{"formula": "CH3NC(CH2)N* → CH3NC(CH)N* + H* on Al/Cu-terminated θ-CuAl2(101)", "xc": "RPBE//rev-vdW-DF2", "activation barrier from the adsorbed reactant [eV]": 1.07}
{"formula": "reaction Ru(C6H6)(chd)* → Ru(chd)* + C6H6* on Ru(10-15) precovered with 5.9 O per nm²", "case": "1.69 nm² cell, chd: 1,3-cyclohexadiene", "xc": "rev-vdW-DF2", "remark": "this method missed its lab check on clean surfaces' barriers; the layer rearranges into a higher form than its reference, and a lower one may exist; an adsorbate's ring lies on the surface, and has nearly left its metal; the search may have missed a lower arrangement of the layer", "activation barrier from the adsorbed reactant [eV]": 0.32}
{"formula": "dissociative step SiH2SiH2* → 2 SiH2* on the Si-terminated Mo3Si(110) slab precovered to 5.9 O nm⁻²", "case": "supercell area of 1.35 nm²", "xc": "r2SCAN+rVV10//rev-vdW-DF2", "remark": "the same calculation in rev-vdW-DF2 missed its lab check on clean surfaces' barriers; an adsorbate has partly split; the saddle has no imaginary mode on a rigid slab; the layer rearranges into a higher form than its reference, and a lower one may exist", "activation barrier from the adsorbed reactant [eV]": 0.40}
{"formula": "surface reaction HI(a) → H(a) + I(a) over Si-terminated CoSi2(111) precovered by I at 7.2 per nm²", "case": "supercell area of 1.12 nm²", "xc": "rev-vdW-DF2", "remark": "this method missed its lab check on clean surfaces' barriers", "activation barrier from the adsorbed reactant [eV]": 0.09, "reverse activation barrier from the separately adsorbed products [eV]": 0.63, "energy of the transition state relative to the gas-phase reactant [eV]": -0.32}
{"formula": "reaction Ir(cod)(Cp)* → Ir(cyclo[CCHCHCHCH])(cod)* + H* on Ir(211) precovered with 7.7 O per nm²", "case": "1.82 nm² cell, cod: 1,5-cyclooctadiene", "xc": "rev-vdW-DF2", "remark": "this method missed its lab check on clean surfaces' barriers; the barrier may be too low, as DFT didn't follow the whole path", "activation barrier from the adsorbed reactant [eV]": 0.58}
{"formula": "decomposition of adsorbed Si3H8 to adsorbed SiH3SiHSiH3 and adsorbed H on silicon-terminated TaSi2(10-12) with 11.8 preadsorbed silicon atoms per square nanometer", "case": "supercell area of 1.53 nm²", "xc": "rev-vdW-DF2", "remark": "this method missed its lab check on clean surfaces' barriers", "activation barrier from the adsorbed reactant [eV]": 0.51, "reverse activation barrier from the separately adsorbed products [eV]": 1.69, "energy of the transition state relative to the gas-phase reactant [eV]": -0.16}
{"formula": "HI(ads) → H(ads) + I(ads) over Mo(110) at 1.8 nm⁻² CH2CHCHCH2 precoverage", "case": "supercell area of 1.12 nm²", "xc": "r2SCAN+rVV10//rev-vdW-DF2", "remark": "the same calculation in rev-vdW-DF2 missed its lab check on clean surfaces' barriers; the layer has a lower arrangement that the search missed; the saddle is mainly another motion than the bond's breaking", "activation barrier from the adsorbed reactant [eV]": 0.15, "reverse activation barrier from the separately adsorbed products [eV]": 3.10}
{"formula": "Co(CO)4* → Co(CO)3* + CO* on C2H5-precovered (3.3 nm⁻²) Al/Co-terminated CoAl(110)", "case": "supercell area of 0.91 nm²", "xc": "r2SCAN+rVV10//rev-vdW-DF2", "remark": "the same calculation in rev-vdW-DF2 missed its lab check on clean surfaces' barriers; it may split as it lands; the barrier may be too high, as the path starts above the reactants' lowest state; the slab's lower magnetic state isn't used", "activation barrier from the adsorbed reactant [eV]": 0.90}